DFT results

[HSEsol] RbPaS3 (R-3): volume per atom = 31.2 Å^3/atom
[r²SCAN+U+rVV10] SnVO2 (Pc): ρ = 5.83 g/cm3, E_hull (compound itself excluded from the hull) = 57 meV per atom, density of states at the Fermi level = 0.09 per eV per atom
[the RPA on formation and cohesion (on r²SCAN's orbitals)] Hf3NbH8 (Pm-3m): RPA cohesive energy = 4.07 eV atom⁻¹, RPA formation energy = -0.35 eV atom⁻¹
[r²SCAN+rVV10] RbCO2N4 (C2/c): elastic shear modulus = 9 GPa, modulus of elasticity = 25 GPa